A Zn atom (neighbours O at 1.86, 2.07 and 2.10 Å; H at 1.59 Å; nearest metal Ga at 2.72 Å; 1.59 Å from the defect) at interstitial H (charge -1; as H on metal; nearest metals Zn at 1.6 Å, Zn at 1.7 Å, Ga at 2.5 Å, Ga at 2.8 Å and In at 3.5 Å) in InGaZnO₄ (amorphous) was studied in LAK ΔSCF on r2SCAN geometries (remark: not checked against measurements; a learned potential made the glass; usually not the lowest form at this charge; includes a lasting rearrangement of the glass; without the cell's charged background, about 0.2 eV higher per unit of positive charge), where its Zn 2p XPS binding energy shift vs. the mean over Zn atoms in the defect-free film equals 0.50 eV.